r2SCAN predicts that a (110)-oriented surface of Ba2S3 (I41md) (film 4.2 angstroms in thickness) has a specific surface energy of 0.38 J m⁻².
PBEsol predicts that a (110)-oriented surface of orthorhombic tridymite (SiO2) (C2221) (film 4.4 angstroms in thickness) has a specific surface energy of 0.57 J m⁻². As measured, SiO2 (amorphous) has a mean surface energy of 0.26 J/m² (siloxane (Si-O-Si) surface).
PBEsol gives a (010)-oriented surface of Ga2AlAs3 (Imm2) (film 6.0 angstroms in thickness) a specific surface energy of 0.72 J m⁻².
r2SCAN predicts that a (110)-oriented surface of RhAl3 (P4/mmm) (film 6.1 angstroms in thickness) (remark: doubtful: it includes the strain energy of another functional's geometry) has a specific surface energy of 1.65 J m⁻².
r2SCAN gives a (101)-oriented surface of TiSb2 (I4/mcm) (film 4.3 angstroms in thickness) a specific surface energy of 0.90 J m⁻².
rev-vdW-DF2 gives the (100) surface of LiBiSeTe (Pmn21) (6.7 Å film) (remark: doubtful: it includes the strain energy of another functional's geometry) a specific surface energy of 0.49 J m⁻².
PBE predicts that a (001)-oriented surface of FeNiSi2 (P21) (film 4.5 angstroms in thickness) (remark: doubtful) has a specific surface energy of 1.56 J m⁻².
PET-OMAD-S (machine-learned potential) predicts that a (100)-oriented surface of Pb2Be2MgS5 (C2/m) (film 12.9 angstroms in thickness) has a specific surface energy of 0.12 J m⁻².